At the LDA level, a sheet of 2H-WTe2 [P63/mmc] (4 layers) shows a conduction band minimum below the vacuum level of 3.8 eV.
According to PBE+D3(BJ), a sheet of Sb2Te3 [Pnma] (1 layer) has a conduction band minimum below the vacuum level of 4.0 eV.
According to SCAN, the zinc blende GaP (110) surface (5.8 Å thick film) has a conduction band minimum below the vacuum level of 5.1 eV. Experimentally, it has an electron affinity of 3.45 eV (single crystal, (110) face, cleaved surface, approximate preliminary value, photoemission).
At the PBE level, the As1 In3 Sb2 (11-20) surface [P3m1, #156] (9.0 Å thick film) shows a conduction band minimum below the vacuum level of 3.9 eV.
According to HSE06@PBE, the ordered In0.4Ga0.2Al0.4P (010) surface [Cm, #8] (4.0 Å thick film) has a conduction band minimum below the vacuum level of 3.4 eV.
At the HSE06@PBE level, the C2 K2 Pd1 (11-20) surface [P-3m1, #164] (7.8 Å thick film) shows a conduction band minimum below the vacuum level of 2.0 eV.
At the PBE level, the (11-20) surface of β-NaS [P63/mmc] (11.1 Å film) shows a conduction band minimum below the vacuum level of 2.7 eV.
At the PBE level, the (11-20) surface of BiAs [R3m] (16.7 Å film) shows a conduction band minimum below the vacuum level of 4.4 eV.